Simulation summary

When an antimony-on-silicon substitution (4-fold site) in orthorhombic Cu4AuLa2Si3 [No. 21] (substitution level 1/9) is calculated with WC, the N(E) within ~0.4 eV of EF is 0.432 states/eV per atom.